| compound | theory | remark | energy of substitutional Fe above the most favourable Fe configuration there [eV] | relative energy of the substitutional Fe–vacancy pair on Cu sites, referenced to the most stable Fe state there [eV] | interstitial or interstitialcy Fe defect energy, with the most stable Fe state there as zero [eV] |
|---|---|---|---|---|---|
| iron diffusion along the Σ5 (210)[001] symmetric tilt grain boundary in fcc copper | r²SCAN | this method missed its lab check | 0.00 | 0.35 | 0.18 |